Simulation summary

We ran PBE+D3(BJ) on GaNbSe4 (P2/m, No. 10) and found that its avg. NN distance at the Se site (3 neighbors) is 2.598 angstrom.